Computed values

| crystal | case | method | remark | decadic logarithm of the forward rate coefficient in s⁻¹ at 200 °C | decadic logarithm of the forward rate coefficient in s⁻¹ at 300 °C | decadic logarithm of the forward rate coefficient in s⁻¹ at 400 °C | log10 of the reverse reaction rate per site in s⁻¹ at unit coverages and 300 °C |
|---|---|---|---|---|---|---|---|
| surface reaction N2H4* → NH2NH* + H* over Ir(211) in the presence of 1.6 adsorbed acac groups per nm² | 1.82 nm² cell, acac: acetylacetonate | harmonic transition-state theory on rev-vdW-DF2 | this method missed its lab check on clean surfaces' barriers; the layer rearranges into a higher form than its reference, and a lower one may exist; the layer has a lower arrangement that the search missed; the layer rearranges into a lower form than its reference; the search may have missed a lower arrangement of the layer | 7.0 | 8.1 | 8.9 | 3.9 |